Task: estimate the DFT-PBEsol result for CN₅Nb₄V₂ (P3m1).
Answer: heat of formation -1.12 eV atom⁻¹